Simulation summary

compound  method  remark  activation energy for migration of the Ta–vacancy pair on Cu sites along [001] [eV]  activation energy for migration of the Ta–vacancy pair on Cu sites along [1-20] [eV]
Ta diffusion along the Σ5 (210)[001] symmetric tilt grain boundary in fcc Cu  RPBE  the same calculation in r2SCAN missed its lab check; may depend on the cell's width  0.89  1.49